formula, space group, system, method, remark, result
ordered InSe₀.₅S₀.₅, "P6₃mc, hexagonal", "two-dimensional structure, 3 layers", LDA (VWN), -, calculated E_g^dir 0.812 eV
Pt₂S₄SeSn₂Te₃, -, two-dimensional structure, LAK, doubtful: it includes the strain energy of another functional's geometry, E_mix (reference: SnPtS₂Se₂ and SnPtS₂Te₂ sheets of the same type) -4.200 meV/atom